DFT results

compound & space group & method & remark & relative energy vs. the Cm polymorph [meV per atom] \\
\hline
SiC & P63/mmc & r2SCAN meta-GGA & doubtful: it includes the strain energy of another functional's geometry & -26.33 \\